With r2SCAN meta-GGA, we obtain for MnPd2 [Immm, #71] a net magnetic moment μ of 0.00 μB/atom.
With r2SCAN meta-GGA, we obtain for HfB2O5 [P21, #4] a net magnetic moment μ of 0.00 μB/atom.